DFT results

* trigonal Ni9PtFe2 [#164]: LAK net moment 1.1 μB per atom
* bcc Fe [#229]: optB88-vdW net moment 2.1 μB per atom [experimental value: saturation moment per atom = 2.22 μB (bulk)]
* orthorhombic Ni2FeMn [#47]: DFT (LDA) (remark: not the ground state) net moment 1.2 μB per atom
* hexagonal Cr3Ag2Se6Te [#189]: DFT-PBEsol net moment 0.2 μB per atom
* CoNi [R-3m]: DFT-PBEsol net moment 1.1 μB per atom [experimental value: Co0.5Ni0.5 (alloy, Fm-3m): saturation moment per atom = 1.14 μB]
* double perovskite RuLa2LiO6: optB88-vdW (remark: not the ground state) net moment 0.3 μB per atom
* rhombohedral CoMnS2 [#166]: DFT-PBE net moment 1.4 μB per atom
* VCr2O6 [P42/mnm], (001) surface, 4.3 Å film: DFT-PBEsol net moment 0.6 μB per atom
* NaMnP [P4/nmm], (100) surface, 5.6 Å film: DFT-PBE net moment 0.8 μB per atom
* cubic GaMo4S8 [#216]: DFT (LDA) net moment 0.0 μB per atom
* rock salt NiO: DFT-PBE (remark: not the ground state) net moment 0.9 μB per atom
* MnCoF4, (100) film, about 10 Å thick ({110} on the underlying tetragonal axes): PBE+U (remark: not the ground state) net moment 1.3 μB per atom
* orthorhombic TaVO4(100) surface [#65], slab thickness = 13.2 Å: DFT (LDA) net moment 0.3 μB per atom
* CrSiS3, sheet: DFT (LDA) (remark: not the ground state) net moment 0.6 μB per atom
* VCrO4-III: DFT-r2SCAN net moment 0.5 μB per atom
* orthorhombic NiCoFe2(110) surface [#47], slab thickness = 8.1 Å: DFT-r2SCAN net moment 2.0 μB per atom